Calculated properties

Calculations on molybdenum diiodide (MoI2) (Cmce) with rev-vdW-DF2 yield a nearest I–Mo separation of 2.788 Å and a nearest-neighbor Mo-Mo distance of 2.666 Å.